DFT results

PBEsol+SOC gives fluorite PaO2 a resistivity rise at 300 K of 0.45 % per K, a resistivity at 77 K of 3.2 μΩ cm, a resistivity of 8nm wire along best of three axes at 300 K of 72 μΩ cm, a current weighted mean free path at 300 K of 3.4 nm, a Drude lifetime at 300 K of 13 fs and an electronic thermal conductivity by Wiedemann Franz at 300 K of 15 W/(m K).